Computed values

## wurtzite-phase ZnO (10-10), bare prior to replacing O with 2 Cl (0.7 per square nanometre), recoil ejection of ZnCl from the surface, kick along the outward normal to the group ZnCl as a whole with ligands that it shared with its neighbours, which has 2 Zn-O, 1 Zn-Cl and 1 Cl-Zn bonds to the surface and whose Zn lies 1.71 Å below the highest atom, 1.34 nm² cell at 0 K, one trajectory after a recoil of 7.225 eV, the departing fragment being the kicked atoms with any ligands that hung on them, less any that have broken away
r2SCAN molecular dynamics results
remark: may be off, as the trajectory didn't conserve energy well
force pulling the departing fragment back at t = 15.16 fs: 2.96 eV/Å
force pulling the departing fragment back at t = 31.61 fs: 3.16 eV/Å
force pulling the departing fragment back at t = 49.61 fs: 2.75 eV/Å
force pulling the departing fragment back at t = 70.61 fs: 2.44 eV/Å
force pulling the departing fragment back at t = 103.6 fs: 1.99 eV/Å
force pulling the departing fragment back at t = 157.6 fs: -2.09 eV/Å

## (110) surface of aluminum, initially bare, with 2.2 oxygen atoms added per square nanometer, recoil ejection of AlO from the surface, kick along the outward normal to the group AlO as a whole with ligands that it shared with its neighbours, which has 6 Al-Al, 1 Al-O and 2 O-Al bonds to the surface and whose Al lies 1.29 Å below the highest atom, 0.90 nm² cell at 0 K, one trajectory after a recoil of 8.59 eV, the departing fragment being the kicked atoms with any ligands that hung on them, less any that have broken away
r2SCAN molecular dynamics results
force pulling the departing fragment back at t = 8.66 fs: 4.47 eV/Å
force pulling the departing fragment back at t = 17.92 fs: 2.40 eV/Å
force pulling the departing fragment back at t = 29.14 fs: 1.31 eV/Å
force pulling the departing fragment back at t = 40.02 fs: 2.24 eV/Å
force pulling the departing fragment back at t = 53.2 fs: 2.69 eV/Å
force pulling the departing fragment back at t = 69.17 fs: 2.10 eV/Å

## m-HfO2(-111) + 0.8 HF nm⁻² (added to the bare surface), recoil ejection of Hf from the surface, kick along the outward normal to the Hf atom, which has 6 Hf-O and 1 Hf-F bonds to the surface and lies 1.71 Å below the highest atom, 1.31 nm² cell at 0 K, one trajectory after a recoil of 25.3 eV, the departing fragment being the kicked atoms with any ligands that hung on them, less any that have broken away
r2SCAN molecular dynamics results
force pulling the departing fragment back at t = 10.3 fs: 6.38 eV/Å
force pulling the departing fragment back at t = 20.8 fs: 7.98 eV/Å
force pulling the departing fragment back at t = 32.8 fs: 8.16 eV/Å
force pulling the departing fragment back at t = 44.8 fs: 8.92 eV/Å
force pulling the departing fragment back at t = 61.3 fs: 8.53 eV/Å
force pulling the departing fragment back at t = 81.92 fs: 6.28 eV/Å

## monolayer of MoS2, then modified (added O: 11.5 per nm²), recoil ejection of SO2 from the surface, kick along the outward normal to the group SO2 as a whole, which has 2 S-O bonds to the surface and whose S lies 3.55 Å below the highest atom, 1.40 nm² cell at 0 K, one trajectory after a recoil of 2.747 eV, the departing fragment being the kicked atoms with any ligands that hung on them, less any that have broken away
r2SCAN molecular dynamics results
remark: may be off, as the trajectory didn't conserve energy well
force pulling the departing fragment back at t = 377.03 fs: 0.49 eV/Å

## m-ZrO2(-111) (bare, then O exchanged for 2 F, 3.0/nm²), recoil ejection of Zr from the surface, kick along the outward normal to the Zr atom, which has 4 Zr-O and 3 Zr-F bonds to the surface and lies 1.76 Å below the highest atom, 1.33 nm² cell at 0 K, one trajectory after a recoil of 20.15 eV, the departing fragment being the kicked atoms with any ligands that hung on them, less any that have broken away
r2SCAN molecular dynamics results
force pulling the departing fragment back at t = 8.31 fs: 6.32 eV/Å
force pulling the departing fragment back at t = 17.41 fs: 6.90 eV/Å
force pulling the departing fragment back at t = 25.9 fs: 7.30 eV/Å
force pulling the departing fragment back at t = 37.77 fs: 8.54 eV/Å
force pulling the departing fragment back at t = 54.16 fs: 6.09 eV/Å
force pulling the departing fragment back at t = 77.91 fs: 3.67 eV/Å

## hydroxylated α-Al2O3(0001), with 15.3 bridging OH per nm², then modified (OH replaced by Cl: 15.3 per nm²), recoil ejection of Al2Cl5 from the surface, kick along the outward normal to the group Al2Cl5 as a whole, which has 2 Al-Cl bonds to the surface and whose Al lies 1.71 Å below the highest atom, 1.37 nm² cell at 0 K, one trajectory after a recoil of 3.395 eV, the departing fragment being the kicked atoms with any ligands that hung on them, less any that have broken away
r2SCAN molecular dynamics results
force pulling the departing fragment back at t = 764.02 fs: -0.16 eV/Å

## (110) surface of molybdenum, initially bare, with 3.6 nitrogen atoms added per square nanometer, recoil ejection of MoN from the surface, kick along the outward normal to the group MoN as a whole with ligands that it shared with its neighbours, which has 10 Mo-Mo and 2 N-Mo bonds to the surface and whose Mo lies 1.08 Å below the highest atom, 0.84 nm² cell at 0 K, one trajectory after a recoil of 10.93 eV, the departing fragment being the kicked atoms with any ligands that hung on them, less any that have broken away
r2SCAN molecular dynamics results
force pulling the departing fragment back at t = 13.41 fs: 4.76 eV/Å
force pulling the departing fragment back at t = 26.56 fs: 4.55 eV/Å
force pulling the departing fragment back at t = 40.89 fs: 3.92 eV/Å
force pulling the departing fragment back at t = 59.49 fs: -0.61 eV/Å
force pulling the departing fragment back at t = 78.94 fs: 2.44 eV/Å
force pulling the departing fragment back at t = 101.29 fs: 2.82 eV/Å

## reconstructed OH-terminated amorphous SiO2 surface with 0.7 HF/nm² added, recoil ejection of Si(OH)2 from the surface, kick along the outward normal to the group Si(OH)2 as a whole, which has 2 Si-O bonds to the surface and whose Si lies 2.52 Å below the highest atom, 1.45 nm² cell at 0 K, one trajectory after a recoil of 16.64 eV, the departing fragment being the kicked atoms with any ligands that hung on them, less any that have broken away
r2SCAN molecular dynamics results
remark: a learned potential made the glass
force pulling the departing fragment back at t = 82.78 fs: 0.06 eV/Å
force pulling the departing fragment back at t = 103.35 fs: 2.19 eV/Å
force pulling the departing fragment back at t = 130.93 fs: -0.40 eV/Å
force pulling the departing fragment back at t = 162.43 fs: -1.22 eV/Å

## Si0.5Ge0.5(100), with OH on each dimer's Si and H on its Ge, on alternate sides of the row, recoil ejection of GeH from the surface, kick along the outward normal to the group GeH as a whole, which has 3 Ge-Si bonds to the surface and whose Ge lies 2.14 Å below the highest atom, 1.22 nm² cell at 0 K, one trajectory after a recoil of 8.597 eV, the departing fragment being the kicked atoms with any ligands that hung on them, less any that have broken away
r2SCAN molecular dynamics results
force pulling the departing fragment back at t = 149.59 fs: 1.97 eV/Å
force pulling the departing fragment back at t = 193.55 fs: -1.42 eV/Å